formula, space group, method, result
YGaO2, R-3m, DFT (r2SCAN), formation energy -2.76 eV/atom
xenon(II) bromide, I4/mmm, r2SCAN+rVV10, volumetric mass density 3.59 g/cm³; energy relative to the most stable decomposition products 88 meV/atom; energy of cohesion 0.96 eV/atom
HfCuAg2, Pmmn, DFT (r2SCAN), V/N 16.8 Å³ per atom
Cd4MnFe4Al6S20, I-42m, DFT (r2SCAN), volumetric mass density 3.28 g/cm³; energy relative to the most stable decomposition products 39 meV/atom; energy of cohesion 3.98 eV/atom
VFeRuSi, F-43m, DFT (r2SCAN), V/N 12.2 Å³ per atom
inverse spinel FeGa2O4, Imma, r2SCAN+U, largest atomic magnetic moment 3.44 Bohr magnetons; magnetization 0.00 T; FM stabilisation energy against the most favourable competing order -22.4 meV per magnetic atom
ZnRh2SnO6, R3, r2SCAN+rVV10, V/N 10.9 Å³ per atom
LaPtAu, P-62m, DFT (r2SCAN), V/N 22.6 Å³ per atom